Computed values

When HgCd2O3 [R-3m, rhombohedral] is calculated with SevenNet-0 (machine-learned potential) (remark: without LO-TO splitting), the ω_max(Γ) is 637 1/cm.
We ran PBEsol+D3(BJ) on ZnCdGa4O8 [F-43m] (remark: doubtful) and found that its mh* (harmonic average over directions) is 1.856 m0.
We ran PBEsol on Sr2AuP [Fm-3m] and found that its C44 is 24.13 GPa, its νH is 0.250, its polycrystalline longitudinal sound velocity is 3.741 km s⁻¹, its transverse elastic wave velocity in the polycrystal is 2.160 km s⁻¹ and its Debye temperature from elastic constants is 242.5 K.
When Mo2WS5Te [P3m1, trigonal] is calculated with LDA, the formation enthalpy is -0.89 eV per atom.
When AgK3Rb2O2Te [Pmm2, orthorhombic] (+1% biaxial strain in the (100) plane) is calculated with r2SCAN, the mean atomic volume is 32.1 Å^3/atom.
When CaGa2SiPN3 [Cm] is calculated with r2SCAN, the mh* (harmonic average over directions) is 1.429 m0 and the Γ-point frequency of the computational cell's topmost phonon branch is 796.0 1/cm.
We ran PBEsol on AlAgSe2O8 [C2/m, monoclinic] and found that its me* is 0.46 m0.
When Cd2Be2SeTe3 [P3m1] is calculated with HSE03, the computed Eg is 1.35 eV.
When HfCa2S4 [I4/mmm, tetragonal] is calculated with PBE0, the computed minimum direct energy gap is 2.016 eV.
We ran PBEsol on BeCd3SeTe3 [Pmm2] (remark: doubtful) and found that its mean clamped-ion dielectric constant is 8.488 and its zero-frequency electronic refractive index (directional average) is 2.913.
We ran DD-r2SCANH+SOC on Ti2ZrNi4Sb4 [I-42m] (+4.5% shear strain between [100] and [001]) and found that its computed Eg is 0.90 eV.
When CaSbN [P2_1/m, monoclinic] is calculated with GAM, the mean atomic volume is 22.0 Å^3/atom.
We ran rigid-ion Morse (force field) on anticotunnite Li2O (+2.4% biaxial strain in the (001) plane) and found that its E_strained − E_unstrained is 3.585 meV per atom and its direction-averaged in-plane stress σip (positive for tension) is 2.877 GPa.
We ran PET-OMat-S+D3(BJ) (machine-learned potential) on ScSb2O4Cl [P4/mmm, tetragonal] and found that its mean atomic volume is 14.5 Å^3/atom.
We ran LDA on Mg4CsPAs2 [P4/mmm, tetragonal] (+2% biaxial strain in the (100) plane) and found that its mean atomic volume is 25.6 Å^3/atom.
When ScFe2MoN [P4/mmm, tetragonal] (on the lattice of MoFe2GaN) is calculated with PBEsol, the total magnetic moment per atom is 0.10 Bohr magnetons per atom.